First-principles data

Task: estimate the optB88-vdW result for Ba₂N (R3̄m) ((0001)-plane biaxial strain: +3%) (remark: doubtful).
Answer: strain energy Es 12.48 meV per atom

Task: estimate the DFT (r2SCAN) result for SrMg₂Sb₂ (P3̄m1) ((0001)-plane biaxial strain: -1%).
Answer: strain energy Es 1.944 meV per atom and average in-plane stress (σxx + σyy)/2 (tensile > 0) -1.009 GPa

Q: What does rigid-ion Morse (force field) give for MgZn₂O₃ (P3m1) ([0001] axis strained uniaxially by +0.5%)?
A: The strain energy Es is 0.153 meV per atom and the uniaxial stress σ (positive in tension) is 0.865 GPa.

Task: estimate the PET-MAD-S 1.6 (machine-learned potential) result for hexagonal close-packed Re ((0001)-plane biaxial strain: +1.2%).
Answer: strain energy Es 5.980 meV per atom and average in-plane stress (σxx + σyy)/2 (tensile > 0) 5.189 GPa

Q: What does MEAM (force field) give for Pd ([001] axis strained uniaxially by -1.2%)?
A: The strain energy Es is 0.540 meV per atom and the uniaxial stress σ (positive in tension) is -0.963 GPa.

Task: estimate the MACE-MPA-0 (machine-learned potential) result for NaAg₂ (Fd3̄m) ((001)-plane biaxial strain: +1%).
Answer: strain energy Es 0.771 meV per atom and average in-plane stress (σxx + σyy)/2 (tensile > 0) 0.553 GPa

Q: What does DFT-PBEsol give for CdTe ((001)-plane biaxial strain: -1.5%)?
A: The strain energy Es is 2.162 meV per atom and the average in-plane stress (σxx + σyy)/2 (tensile > 0) is -0.647 GPa.

Task: estimate the MEAM (force field) result for α-Ti (P63/mmc) (+3% biaxial strain in the (0001) plane, other dimensions held).
Answer: strain energy Es 23.81 meV per atom and average in-plane stress (σxx + σyy)/2 (tensile > 0) 6.821 GPa

Task: estimate the PET-OMat-S (machine-learned potential) result for MgZnSSe (P3m1) ((0001)-plane biaxial strain: -1.5%).
Answer: strain energy Es 3.346 meV per atom and average in-plane stress (σxx + σyy)/2 (tensile > 0) -1.567 GPa

Task: estimate the DFT-PBEsol result for NaCl-type BaSe (biaxially strained by +1.5% in the (001) plane, cell otherwise fixed).
Answer: strain energy Es 4.479 meV per atom and average in-plane stress (σxx + σyy)/2 (tensile > 0) 1.446 GPa

Task: estimate the MEAM (force field) result for body-centered cubic Li (biaxially strained by +1.6% in the (001) plane, cell otherwise fixed).
Answer: strain energy Es 2.824 meV per atom and average in-plane stress (σxx + σyy)/2 (tensile > 0) 0.843 GPa

Task: estimate the DFT-PBEsol result for BeCdSSe (P3m1) ((0001)-plane biaxial strain: -2.4%).
Answer: strain energy Es 8.651 meV per atom and average in-plane stress (σxx + σyy)/2 (tensile > 0) -2.761 GPa